Sc₄Ir₃Ag in P4/mmm, #123, neutral missing iridium atom (8-fold site), supercell of 32 atoms | r2SCAN | average outward breathing displacement of the defect's nearest neighbours: -0.031 Å | maximum atomic displacement in the host lattice: 0.102 Å
Mg3La3AuIn2 in P-62m, (10-10) surface, 13.3 Å film | PET-OMat-S (machine-learned potential) | specific surface energy: 0.9 J m⁻²
RaGaAs in P3m1, #156, (112̄0) surface plane, 8.7 Å slab | PET-MAD-S 1.6 (machine-learned potential) | specific surface energy: 0.4 J m⁻²
Mg₃ZnO₄ in Cm, #8 | LDA | calculated minimum direct band gap: 2.374 eV
Cs₂In₂As₂S, film with its surfaces parallel to the (110) planes, ~12 Å thick, indexed on the ordered crystal's axes, outermost Cs replaced by Rb | r2SCAN | ionisation energy: 3.7 eV
Ta₄VMo in P4/mmm, #123, (101) surface plane, 12.1 Å slab | r2SCAN+SOC | near-Fermi-level density of states (DOS, window half-width ≈ 0.2 eV): 1.083 states/eV per atom
WMoVSe₆, neutral molybdenum antisite on the selenium site (next to 2 Mo and 1 W) in a sheet, 27-atom simulation cell, with respect to the elemental phases | PET-OMat-S (machine-learned potential) | energy of formation: 4.5 eV
TiNiSi-type YPdAl, (001) surface plane, 7.7 Å slab | r2SCAN | workfunction: 3.2 eV
CrGeO₄ in I4₁md, #109, (110) surface plane, 6.6 Å slab | r2SCAN+rVV10 | net magnetization: 0.3 Bohr magnetons per atom
CrFeCo₄ in P1̄, #2 | MACE-MPA-0 (machine-learned potential) | B0: 190 GPa
MgCu₅ in R32, #155, neutral missing copper atom (next to 10 Cu and 2 Mg), supercell of 24 atoms | r2SCAN+D4 | near-Fermi-level density of states (DOS, window half-width ≈ 0.4 eV): 0.318 states/eV per atom
Sc₄AgZn in P4/mmm, #123 | PET-MAD-S 1.6 (machine-learned potential) | mean atomic volume: 21 Å³ per atom